formula, symmetry, case, theory, remark, result
La2MnPt3As4, P-4m2, -, PBEsol+DMFT, not the ground state, largest lasting magnetic moment of any d shell in the paramagnetic regime 3.357 μ_B; largest instantaneous d-electron local moment 3.529 μ_B
YMnC2, "P6_3/mmc, hexagonal", "neutral Mn-site vacancy, simulation box of 32 atoms", PBEsol+DMFT, -, largest lasting magnetic moment of any d shell in the paramagnetic regime 2.669 μ_B; largest instantaneous d-electron local moment 3.051 μ_B
Ca2RhZn3, "R-3m, rhombohedral", -, PBEsol+DMFT, -, largest lasting magnetic moment of any d shell in the paramagnetic regime 0.053 μ_B; largest instantaneous d-electron local moment 0.987 μ_B
NbFeSe2, P21/c, -, PBEsol+DMFT, -, largest lasting magnetic moment of any d shell in the paramagnetic regime 1.618 μ_B; largest instantaneous d-electron local moment 2.271 μ_B; quasiparticle mass enhancement factor m*/mb 3.165
YNi2Ga, "R-3m, rhombohedral", -, PBEsol+DMFT, -, largest lasting magnetic moment of any d shell in the paramagnetic regime 0.033 μ_B; largest instantaneous d-electron local moment 0.986 μ_B; quasiparticle mass enhancement factor m*/mb 1.177
TiAl, I41/amd, "(001) surface, 6.6 Å film", PBEsol+DMFT, -, largest lasting magnetic moment of any d shell in the paramagnetic regime 0.494 μ_B; largest instantaneous d-electron local moment 1.737 μ_B; quasiparticle mass enhancement factor m*/mb 1.340
Ru5Ir6Co, "Immm, orthorhombic", -, PBEsol+DMFT, -, largest lasting magnetic moment of any d shell in the paramagnetic regime 0.509 μ_B; largest instantaneous d-electron local moment 1.599 μ_B; quasiparticle mass enhancement factor m*/mb 1.232
MnFeGa, "I4mm, tetragonal", "(110)-oriented surface, 7.3 Å thick", PBEsol+DMFT, -, largest lasting magnetic moment of any d shell in the paramagnetic regime 2.892 μ_B; largest instantaneous d-electron local moment 3.225 μ_B
MgCu3O4, "Cmmm, orthorhombic", -, PBEsol+DMFT, -, largest lasting magnetic moment of any d shell in the paramagnetic regime 0.895 μ_B; largest instantaneous d-electron local moment 0.953 μ_B
Ir2Ni4GaSi, "P-4m2, tetragonal", "Sn at the Si position, 1/4 substitution", PBEsol+DMFT, -, largest lasting magnetic moment of any d shell in the paramagnetic regime 0.289 μ_B; largest instantaneous d-electron local moment 1.059 μ_B
TaMnPt2, "I4/mmm, tetragonal", -, PBEsol+DMFT, -, largest lasting magnetic moment of any d shell in the paramagnetic regime 2.880 μ_B; largest instantaneous d-electron local moment 3.196 μ_B
Sc3CoCu2, "Cmmm, orthorhombic", "(010)-oriented surface, 6.7 Å thick", PBEsol+DMFT, -, largest lasting magnetic moment of any d shell in the paramagnetic regime 0.194 μ_B; largest instantaneous d-electron local moment 1.452 μ_B; quasiparticle mass enhancement factor m*/mb 1.111
L21 MnFe2Si, -, "Mg at the Si position, 1/8 substitution", PBEsol+DMFT, -, largest lasting magnetic moment of any d shell in the paramagnetic regime 2.720 μ_B; largest instantaneous d-electron local moment 3.056 μ_B
Fe2TlS2, "I4/mmm, tetragonal", "(100)-oriented surface, 3.6 Å thick", PBEsol+DMFT, -, largest lasting magnetic moment of any d shell in the paramagnetic regime 1.346 μ_B; largest instantaneous d-electron local moment 2.183 μ_B; quasiparticle mass enhancement factor m*/mb 2.641
ScNi7, "P-6m2, hexagonal", "neutral Ni-site vacancy (site 1 of 3), simulation box of 24 atoms", PBEsol+DMFT, -, largest lasting magnetic moment of any d shell in the paramagnetic regime 0.233 μ_B; largest instantaneous d-electron local moment 1.047 μ_B
D022 VPt3, "I4/mmm, tetragonal", "Sc at the Pt position (site 2 of 2), 1/27 substitution", PBEsol+DMFT, -, largest lasting magnetic moment of any d shell in the paramagnetic regime 0.868 μ_B; largest instantaneous d-electron local moment 2.049 μ_B
VTaMo2O10, "P4mm, tetragonal", -, PBEsol+DMFT, -, largest lasting magnetic moment of any d shell in the paramagnetic regime 0.737 μ_B; largest instantaneous d-electron local moment 1.611 μ_B
Ca2NbNi3As4, C222, "Sc substituting for Ca, 1 in 6", PBEsol+DMFT, -, largest lasting magnetic moment of any d shell in the paramagnetic regime 0.261 μ_B; largest instantaneous d-electron local moment 1.780 μ_B
TaNbMnB4, "Imm2, orthorhombic", -, PBEsol+DMFT, -, largest lasting magnetic moment of any d shell in the paramagnetic regime 1.883 μ_B; largest instantaneous d-electron local moment 2.514 μ_B
wolframite-type magnesium molybdate, -, "Si at the O position (next to 1 Mg and 2 Mo), 1/16 substitution", PBEsol+DMFT, -, largest lasting magnetic moment of any d shell in the paramagnetic regime 0.809 μ_B; largest instantaneous d-electron local moment 1.677 μ_B
niobium monoxide, "Pm-3m, cubic", "Zn at the Nb position, 1/12 substitution", PBEsol+DMFT, -, largest lasting magnetic moment of any d shell in the paramagnetic regime 0.120 μ_B; largest instantaneous d-electron local moment 1.583 μ_B
MoB, P21/m, -, PBEsol+DMFT, -, largest lasting magnetic moment of any d shell in the paramagnetic regime 0.071 μ_B; largest instantaneous d-electron local moment 1.718 μ_B; quasiparticle mass enhancement factor m*/mb 1.088
Cs2InCrI6, "Fm-3m, cubic", "(110)-oriented surface, 8.3 Å thick", PBEsol+DMFT, not the ground state, largest lasting magnetic moment of any d shell in the paramagnetic regime 3.451 μ_B; largest instantaneous d-electron local moment 3.626 μ_B
Sc2Mn3Al, R-3m, -, PBEsol+DMFT, -, largest lasting magnetic moment of any d shell in the paramagnetic regime 0.569 μ_B; largest instantaneous d-electron local moment 2.124 μ_B; quasiparticle mass enhancement factor m*/mb 1.427